monoclinic Cs4Bi2O5 (Cm) | HSE06 hybrid DFT | density: 5.348 g/cm³ | mean distance to the nearest neighbour: 2.382 Å | lattice constant a: 10.92 Å | lattice constant b: 7.079 Å | lattice constant c: 8.356 Å | β of the conventional cell: 98.33 °
orthorhombic BaAg2GeSe4 (I222) | r2SCAN meta-GGA | theoretical widest gap near the Fermi level: 0.506 eV | theoretical gap between filled and empty levels: 0.506 eV [lab value: band gap = 1.57 eV (orthorhombic)]